formula & space group & functional & N(EF) with SOC [per eV per atom] \\
\hline
Ag2AuI4 & P-42m & r2SCAN+rVV10 & 0.77 \\
BaLaAu2 & P21/m & DFT (r2SCAN) & 0.80 \\
Cs3Pb2CeSe6 & C2/m, monoclinic & r2SCAN+rVV10 & 0.56 \\
Pd7Pt2 & P-31m, trigonal & DFT (r2SCAN) & 1.72 \\
Au5Cd8 & I-43m & DFT (r2SCAN) & 0.14 \\
AuGeTe & P21/c, monoclinic & r2SCAN+rVV10 & 0.34 \\
La5HgTe4 & I4/m, tetragonal & r2SCAN+rVV10 & 0.48 \\
Ca10Bi3Sb3 & P-62m, hexagonal & r2SCAN+rVV10 & 0.09 \\